vanadium(IV) telluride (VTe2), sheet, double layer, interlayer rotation 180°, Te–Te eclipsed across the interface / PBE+D3(BJ) / workfunction: 4.53 eV
LaGdGe2Sn2 [I-4m2], 1 + 1 superlattice / PBE / calculated Eg: 0.00 eV